First-principles data

According to r²SCAN+rVV10, C12H22CoO6 in P-1 has a Co 3d electron count per atom (filled states) of 7.2, a band center ε_3d − E_VBM of occupied Co states of -1.94 eV, a H 1s electron count per atom (filled states) of 0.6, a band center ε_1s − E_VBM of occupied H states of -6.41 eV, a C 2p electron count per atom (filled states) of 2.8 and a band center ε_2p − E_VBM of occupied C states of -6.38 eV.
According to r2SCAN meta-GGA, Cd2(SeO4)(OH)2 in C2/c has an O 2p electron count per atom (filled states) of 5.0 and a band center ε_2p − E_VBM of occupied O states of -2.58 eV.
According to r2SCAN meta-GGA, Zr2Fe3Sn in P63/mmc has a Sn 5p electron count per atom (filled states) of 3.3 and an occupied Sn 5p band center relative to the Fermi level of -3.44 eV.
According to r2SCAN meta-GGA, ZnPdScO4 in C2/c has a Zn 3d electron count per atom (filled states) of 9.9, a band center ε_3d − E_VBM of occupied Zn states of -5.63 eV, a Pd 4d electron count per atom (filled states) of 8.2, a band center ε_4d − E_VBM of occupied Pd states of -3.48 eV, a Sc 3d electron count per atom (filled states) of 1.2 and a band center ε_3d − E_VBM of occupied Sc states of -4.23 eV.
According to r2SCAN meta-GGA, LaNiAl9 in P63/mmc has a La 5d electron count per atom (filled states) of 2.2, an occupied La 5d band center relative to the Fermi level of -2.63 eV, a La 4f electron count per atom (filled states) of 0.2, an occupied La 4f band center relative to the Fermi level of -1.29 eV, a Ni 3d electron count per atom (filled states) of 8.9 and an occupied Ni 3d band center relative to the Fermi level of -3.06 eV.
At the r2SCAN meta-GGA level, HfCuGaGe in P4/nmm shows a Ga 4p electron count per atom (filled states) of 2.1, an occupied Ga 4p band center relative to the Fermi level of -3.23 eV, a Ge 4s electron count per atom (filled states) of 1.4, an occupied Ge 4s band center relative to the Fermi level of -9.06 eV, a Ge 4p electron count per atom (filled states) of 3.1 and an occupied Ge 4p band center relative to the Fermi level of -3.44 eV.
At the r²SCAN+rVV10 level, Pb9(ClO4)2F16 in R-3 shows an O 2p electron count per atom (filled states) of 4.7, a band center ε_2p − E_VBM of occupied O states of -2.95 eV, a F 2p electron count per atom (filled states) of 5.6 and a band center ε_2p − E_VBM of occupied F states of -2.53 eV.
According to r2SCAN meta-GGA, Sc4Ni2PdCu in R-3m has a Cu 3d electron count per atom (filled states) of 9.7 and an occupied Cu 3d band center relative to the Fermi level of -3.51 eV.